B11 AgZr
functional: TPSS
calculated band-gap energy: 0.0 eV

hexagonal titanium molybdenum nitride TiMoN2 (P-6m2), P-6m2 order with 6% unlike pairs
functional: DFT-PBE
calculated band-gap energy: 0.0 eV